First-principles data

Within r2SCAN meta-GGA, the dilute limit of C doping in WC-type niobium nitride (P-6m2, no. 187) is found to have a heat of solution of carbon on the nitrogen sublattice of -0.27 eV, a solution energy of C on the N site at saturation of 0.52 eV and a misfit volume of substitutional carbon on the nitrogen sublattice of 0.9 Å3.